{"compound": "180° domain wall on the (010) plane of Pca2_1 HfO2", "system": "reversed tetragonal pattern, in-register polar layers, locally Pbca, under -3% biaxial strain across the polar axis", "method": "r2SCAN+rVV10", "average hafnium bond length within a domain [angstrom]": 2.117, "⟨d(Hf)⟩ at the DW [angstrom]": 2.116, "mean bond length about Hf atoms at the energy maximum along the wall-migration path [angstrom]": 2.142}